First-principles data

4H-SiC, doped with 10^20.5 cm⁻³ Al, grown at 2200 °C with anion share 1 by VASP (PBEsol) -> log10 of the holes per cm³ 20.50, acceptor level 0.160 eV, log10 of the solubility per cm³ 20.70, supersaturation -0.202 eV